{"formula": "gas-phase electron–TeHI collision process yielding the TeH⁺ fragment ion, a neutral I atom and 2 free electrons", "xc": "r²SCAN-D4//ωB97X-D3(BJ)", "remark": "not checked against measurements", "thermochemical threshold at 0 K [eV]": 10.64}
{"formula": "gaseous Mo(C4H6)(CO)2", "case": "name: (butadiene)dicarbonylmolybdenum", "xc": "ωB97M-V without VV10//ωB97X-D3(BJ)", "remark": "not checked against measurements", "average static electronic dipole polarizability [Å3]": 18.1}
{"formula": "amorphous gallium-zinc oxide (5:1 Ga:Zn)", "case": "O atom (bonded to 3 Ga; 2.54 Å from the defect) at an O vacancy holding one H (charge -1; as H on metal; the missing O was bonded to 2 Ga and 1 Zn; nearest metals Ga at 1.2 Å, Ga at 1.8 Å, Zn at 2.5 Å, Ga at 3.3 Å and Ga at 3.3 Å)", "xc": "HSE06 on r²SCAN geometries", "remark": "such values missed their lab check; a learned potential made the glass; metals trap two of the electrons, and in HSE06 such forms are almost never as stable as charge +1", "C_Q (e²qQ/h) of ¹⁷O [MHz]": 5.95}
{"formula": "CrB-type ScSi", "sg": "Cmcm", "xc": "RPBE", "remark": "not checked against measurements", "squared Drude plasma frequency (ħω_p)² along a [eV²]": 4.99, "square of the intraband plasma energy along the b axis [eV²]": 7.68, "square of the intraband plasma energy along the c axis [eV²]": 30.7}
{"formula": "wurtzite GaN", "sg": "P63mc", "case": "W migration by the interstitial mechanism, path: the lowest for long-range travel within one plane, charge +3", "xc": "DFT-r2SCAN", "remark": "not checked against measurements", "migration energy [eV]": 1.26, "migration volume (positive if pressure raises the barrier) [Å3]": 1.8}
{"formula": "organosilicate glass (SiCOH) in porous form (methyl:Si = 2:3, cell formula Si27C18O45H54)", "case": "one H2 molecule, site of lowest insertion energy in one supercell, nearest atom of the unperturbed glass 2.78 Å from its center, tightest contact H–H 2.68 Å", "xc": "rev-vdW-DF2 on r²SCAN+rVV10 geometries", "remark": "not checked against measurements; the glass is a bond-switching model", "ΔE_sol (free gas → dissolved state, negative if exothermic) [eV]": -0.10}
{"formula": "the gas-phase reaction IrCp(CO)(OH2) → IrCp(OH2) + CO", "xc": "a collision-limit estimate on PBE0-D3(BJ)", "remark": "not checked against measurements", "log10 k_∞ (s⁻¹), upper bound, 200 °C": -13.1, "log10 k_∞ (s⁻¹), upper bound, 300 °C": -7.5, "log10 k_∞ (s⁻¹), upper bound, 400 °C": -3.6}
{"formula": "gas-phase electron–WF3Cl collision process yielding the WF3⁺ fragment ion, a neutral Cl atom and 2 free electrons", "xc": "PBE0-D3(BJ)//ωB97X-D3(BJ)", "remark": "not checked against measurements; a ground state's spin is unsure", "thermochemical threshold at 0 K [eV]": 12.23}
{"formula": "reaction 9 CoSi2(s) + Co(tmeda)Cl2(g) → 1/2 Si3N4(s) + 10 CoSi(s) + 6 SiC(s) + 1/2 SiCl4(g) + 8 H2(g)", "case": "tmeda: tetramethylethylenediamine", "xc": "optB88-vdW//rev-vdW-DF2", "remark": "this method missed its lab check, putting depositions too far uphill", "ΔE_elec of reaction [eV]": -6.10, "Δ_rG at 200 °C, p_i = 1 bar for every gas [eV]": -11.55, "Δ_rG at 300 °C, p_i = 1 bar for every gas [eV]": -12.32, "Δ_rG at 400 °C, p_i = 1 bar for every gas [eV]": -13.10}
{"formula": "gaseous CHClBr⁻", "case": "anion of: bromochloromethyl radical", "xc": "ωB97M-V//ωB97X-D3(BJ)", "multiplicity of the electronic ground state": 1}
{"formula": "Si-N bond breaking in silicon nitride (modeled by the cluster Si(NH2)3-N(SiH3)2) by H2O with assistance from F⁻ in aqueous solution", "case": "3 additional explicit H₂O, etchant at 1 mol L⁻¹, associative reaction path", "xc": "ωB97M-V/SMD//B3LYP-D4", "remark": "this method missed its lab check", "Gibbs energy change ΔG for forming the prereaction complex from the separated reactants at 25 °C [kJ mol⁻¹]": 27.1, "Gibbs free energy of the first transition state (Si-O bond formation and 2 H transfers) relative to the separated reactants at 25 °C [kJ mol⁻¹]": 93.2, "Gibbs free energy change for forming the intermediate adduct from the separated reactants at 25 °C [kJ mol⁻¹]": 7.3, "G(TS2) − ΣG(isolated reactants) for Si–N bond breaking with 2 H transfers at 25 °C [kJ mol⁻¹]": 91.5, "ΔG_PC relative to isolated reactants (T = 25 °C) [kJ mol⁻¹]": -16.5}
{"formula": "gold–mercury neutral-atom pair in isolation", "case": "lowest-lying state found, unrestricted orbitals", "xc": "scalar-relativistic r²SCAN", "total spin squared ⟨S²⟩ at an interatomic distance of 0.45 Å": 1.75, "total spin squared ⟨S²⟩ at an interatomic distance of 0.5 Å": 0.75, "total spin squared ⟨S²⟩ at an interatomic distance of 0.6 Å": 0.76, "total spin squared ⟨S²⟩ at an interatomic distance of 0.7 Å": 0.76, "total spin squared ⟨S²⟩ at an interatomic distance of 0.8 Å": 0.76, "total spin squared ⟨S²⟩ at an interatomic distance of 0.9 Å": 0.75}